compound & space group & functional & result \\
\hline
tetragonal BaAu$_3$As & I4mm & r²SCAN & mean Bader basin volume V$_{Bader}$ of Ba 25.4 Å^3; mean Bader basin volume V$_{Bader}$ of Au 24.1 Å^3; mean Bader basin volume V$_{Bader}$ of As 20.3 Å^3 \\
orthorhombic Sr$_4$MnTiO$_8$ & Cmmm & r²SCAN+U & magnetic moment per atom 0.0 μ_B/atom \\
indium monotelluride-II & - & r²SCAN+rVV10 & C$_{abs}$/V of a small sphere in water (400–700 nm) 10 μm²/μm³; C$_{abs}$/V of a small sphere in water (700–1350 nm) 16 μm²/μm³ \\
cubic Fr$_2$TlInBr$_6$ & Fm$\bar{3}$m & r²SCAN+rVV10 & E(VB) − E(VB−1) 0.88 eV \\
tetragonal Ba$_2$CuO$_2$F$_2$ & I4/mmm & r²SCAN & nearest-neighbour bond length d(Cu–O) 1.96 Å; nearest-neighbour bond length d(Cu–F) 2.69 Å; nearest-neighbour bond length d(Ba–O) 2.71 Å \\
tetragonal Ba$_2$CaAu$_3$Sn$_4$ & P$\bar{4}$m2 & r²SCAN & absolute value of eQV_zz/h at the calcium nucleus 1.14 MHz; position of the highest-frequency peak in the calcium NQR spectrum 0.244 MHz \\
orthorhombic La$_4$Rh$_3$Ge & Pmm2 & r²SCAN & worst-axis ρ$_{0λ}$ 31.5 ×10⁻¹⁶ Ω m² \\
Ba2LaTaO6 & C2/m & r²SCAN & Bader partial charge averaged over Ba sites 1.58 e; Bader partial charge averaged over La sites 2.10 e; Bader partial charge averaged over Ta sites 3.00 e; Bader partial charge averaged over O sites -1.38 e \\